{"compound": "vacancy-compensated Be-doped Pca2₁ HfO2, Be on 3.12% of cation sites and vacancies on 1.56% of O sites", "system": "ε = +2% (biaxial), (001) film, Hf31BeO63 SQS supercell, uniform P reversal, oxygen moving across the cation planes via a Pbcm structure", "method": "r²SCAN+rVV10", "remark": "this method missed its lab check; real films switch at far lower fields", "Ec,int from the path's maximum slope, forward direction [MV/cm]": 25.4, "homogeneous-switching coercive field from the path's steepest slope, backward [MV/cm]": 15.6}
{"compound": "Bi/Sc co-doped BaTiO3 perovskite (4 Bi replacing Ba and 4 Sc replacing Ti per 8 f.u.)", "system": "one SQS supercell, lattice and ions fully relaxed", "method": "PBEsol", "remark": "not checked against measurements", "energy of formation from the perovskites, 0.5 BaTiO3 + 0.5 BiScO3 [meV per formula unit]": 103.2}
{"compound": "monoclinic ZrO2", "space_group": "P21/c", "system": "Ta on Zr's site next to a vacancy of O, charge 0, spin 1/2, on the O site with 4 Zr at a mean 2.21 Å, about C1 symmetry, nucleus: Zr with 6 O at 2.08 to 2.22 Å, 3.34 Å from the atom with the most spin", "method": "PBEsol on HSE06 geometries", "remark": "hardly checked against measurements for such a metal; the isotropic part is numerically unsure by about 3 MHz; the isotropic part lacks core polarization", "⁹¹Zr isotropic hyperfine coupling constant [MHz]": 11.7}
{"compound": "α-cristobalite SiO2 (101) with silanol number αOH = 4.9 nm⁻² (single silanols)", "system": "Te atom (in C5H14OSbSiTe; bonded to Si and Sb) of the adsorbed product of the step O-Sb(OEt)2* + Te(SiMe3)2 → O-Sb(OEt)(Te(SiMe3))* + SiMe3(OEt) (earlier: Sb(OEt)3 binds at O-H and loses OEt as EtOH), adsorbed at a surface density of 0.61 × 10¹⁴ per cm²", "method": "HSE06 ΔSCF on r²SCAN+rVV10 geometries", "remark": "not checked against measurements; the product may have lower forms; less sure, as electrons probably drifted into a level that the hole pulls down", "core-level Te 3d5/2 binding-energy shift (relative to Te bonded to 2 Si in gaseous Te(SiMe3)2) [eV]": 0.13}
{"compound": "amorphous indium zinc oxide with an atomic In:Zn ratio of 1:1", "system": "O atom (bonded to 4 In; 3.75 Å from the defect) at interstitial H (charge +1; as a hydroxyl; nearest metals In at 2.6 Å, Zn at 2.6 Å, In at 2.6 Å, In at 2.7 Å and In at 3.2 Å)", "method": "LAK on r²SCAN geometries", "remark": "such values missed their lab check; a learned potential made the glass", "C_Q(¹⁷O) [MHz]": 2.25}
{"compound": "homogeneous gas-phase protolytic reaction between SiCl(CH3)3 and CH3CH2OH producing SiCl(CH3)2(OCH2CH3) and CH4", "method": "transition-state theory with Eckart tunneling on r²SCAN-D4//ωB97X-D3(BJ)", "remark": "the same calculation in ωB97M-V missed its lab check on rates", "log10 of the high-pressure-limit rate constant (cm³ molecule⁻¹ s⁻¹) at 100 °C": -35.2, "log10 of the high-pressure-limit rate constant (cm³ molecule⁻¹ s⁻¹) at 200 °C": -31.0, "log10 of the high-pressure-limit rate constant (cm³ molecule⁻¹ s⁻¹) at 300 °C": -28.2, "log10 of the high-pressure-limit rate constant (cm³ molecule⁻¹ s⁻¹) at 400 °C": -26.2}
{"compound": "initially unterminated α-Al2O3(0001) carrying O-to-2 F replacements at 7.3 per nm²", "system": "recoil ejection of AlF from the surface, outward-normal kick to the whole AlF group incl. shared ligands, 2 Al-O, 3 Al-F and 1 F-Al bonds to the surface, Al 1.30 Å below the highest atom, 1.37 nm² cell, 0 K, one trajectory, 8.921 eV recoil, departing fragment = kicked atoms plus ligands that stayed on them, minus any that broke away", "method": "r²SCAN molecular dynamics", "remark": "may be off, as the trajectory didn't conserve energy well", "μ of the departing fragment within its integration spheres at 8.88 fs [Bohr magnetons]": 0.00, "μ of the departing fragment within its integration spheres at 19.06 fs [Bohr magnetons]": 0.00, "μ of the departing fragment within its integration spheres at 31.86 fs [Bohr magnetons]": 0.00, "μ of the departing fragment within its integration spheres at 47.88 fs [Bohr magnetons]": 0.00, "μ of the departing fragment within its integration spheres at 64.65 fs [Bohr magnetons]": 0.00, "μ of the departing fragment within its integration spheres at 84.25 fs [Bohr magnetons]": 0.00}
{"compound": "low-density amorphous structure of InGaZnO4 at 5.24 grams per cubic centimetre", "system": "In atom (neighbours O at 2.07, 2.11, 2.12, 2.15 and 2.17 Å; nearest metal In at 3.24 Å; 4.57 Å from the defect) at an O vacancy holding one H (charge 0; as H on metal; the missing O was bonded to 2 In, 1 Ga and 1 Zn; nearest metals Zn at 1.7 Å, Ga at 1.9 Å, In at 2.3 Å, In at 2.6 Å and In at 3.9 Å)", "method": "LAK on r²SCAN geometries", "remark": "not checked against measurements; a learned potential made the glass; the isotropic part lacks core polarization; this form is never the stable one in HSE06", "isotropic hyperfine constant A_iso of ¹¹⁵In [MHz]": 83.0, "¹¹⁵In hyperfine interaction along the principal axis of weakest coupling [MHz]": 81.0, "¹¹⁵In hyperfine coupling tensor principal component (intermediate in magnitude) [MHz]": 81.0, "largest-magnitude principal value of the ¹¹⁵In hyperfine tensor [MHz]": 87.0}
{"compound": "amorphous gallium zinc oxide with an atomic Ga:Zn ratio of 1:5", "system": "O atom (bonded to 2 Ga and 1 Zn; to 1 Ga and 2 Zn without the defect; 3.87 Å from the defect) at interstitial H (charge -1; as a hydroxyl; nearest metals Zn at 2.4 Å, Zn at 2.6 Å, Zn at 2.7 Å, Zn at 2.7 Å and Zn at 2.7 Å)", "method": "r2SCAN", "remark": "such values missed their lab check; a learned potential made the glass; metals trap two of the electrons, and in HSE06 such forms are almost never as stable as charge +1; includes a lasting rearrangement of the glass", "C_Q(¹⁷O) [MHz]": 4.89, "quadrupole asymmetry parameter η": 0.42}
{"compound": "C", "space_group": "Fd-3m", "system": "vacancy of C next to a vacancy of C, net spin 1 μB at charge -1 and 0 μB at charge -2", "method": "r2SCAN", "remark": "the spin is unsure; may be a broken-symmetry spin state; such values missed their lab check", "Franck–Condon relaxation energy in charge state -1 after a vertical transition from charge state -2 [eV]": 0.07, "HR factor, q = -1, starting at the q = -2 geometry": 0.90, "effective phonon frequency ħΩ for charge state -1 in the -1/-2 configuration coordinate diagram [meV]": 76, "Franck–Condon relaxation energy in charge state -2 after a vertical transition from charge state -1 [eV]": 0.07, "HR factor, q = -2, starting at the q = -1 geometry": 0.91, "effective phonon frequency ħΩ for charge state -2 in the -1/-2 configuration coordinate diagram [meV]": 76}
{"compound": "Hf(NH3)Cl adsorbed on Hf/N-terminated HfN(100)", "method": "rev-vdW-DF2", "remark": "this method missed its lab check", "E_form using solid Hf and HCl, NH3 and H2 gases as references [eV]": -1.93}
{"compound": "Si(110) with a monolayer of H (one on each outermost Si atom)", "system": "etch step (*Si)(*SiH)2SiF + H2O2(g) → (*SiH)2SiF(OH) + *Si(OH) (H2O2 breaking the Si-Si back bond), simulation cell of 1.25 nm²", "method": "r²SCAN+rVV10", "zero-point vibrational energy (ZPVE) contribution to the reaction energy from isolated reactants to product [eV]": 0.05}
{"compound": "InSb (F-43m) with C replacing 1.56% of the In atoms (2.3×10²⁰ cm⁻³)", "system": "neutral dopants in a periodic supercell, lattice constants fixed at the undoped r2SCAN+rVV10 values, without SOC", "method": "r2SCAN", "remark": "not checked against measurements; one dopant per cell can't show mixed charge states", "number of free carriers each dopant contributes to the host bands": 0.00}
{"compound": "OSG network (SiCOH) of composition Si32C16O48H32 whose bridging units are 25% CH2", "system": "reaction Si-O + CH3OH → Si-OCH3 + H-O of one molecule with one Si-O bond, one typical site, d(Si–O) = 1.62 Å, ∠Si–O–Si = 128°, attacked Si coordination 4 O, leaving O coordination 2 Si, molecule not yet present", "method": "r²SCAN+rVV10", "remark": "the glass is a bond-switching model", "net Bader charge of the silicon atom under attack [e]": 3.27, "net atomic charge of the leaving O from Bader analysis [e]": -1.64}
{"compound": "an extra Zn atom in amorphous Cu50Ta50", "system": "relaxed from the largest voids, mean over sites", "method": "RPBE on r²SCAN geometries", "remark": "the same calculation in r2SCAN missed its lab check; a learned potential made the glass; single hops understate the barrier to diffusion", "activation energy of the lowest-barrier elementary jump [eV]": 0.77}
{"compound": "gas-phase abstraction Ru(EtCp)(dmpd) + F → Ru(cyclo[C(CH2CH2)CHCHCHCH])(dmpd) + HF", "system": "dmpd: 2,4-dimethylpentadienyl", "method": "PBE0-D3(BJ)//ωB97X-D3(BJ)", "remark": "the same calculation in ωB97M-V missed its lab check on transition metals' reaction enthalpies", "298 K reaction enthalpy [kJ/mol]": -87.4}